DFT results

DFT (PBE) gives monoclinic CdHgZnTe3 in Cc a total energy minus that of the Cm configuration in which 71% of pairs are unlike of -0.096 meV atom⁻¹.

PBE+D3(BJ) gives Cd3SSeTe in Cc a total energy minus that of the Cm configuration in which 71% of pairs are unlike of -0.600 meV atom⁻¹.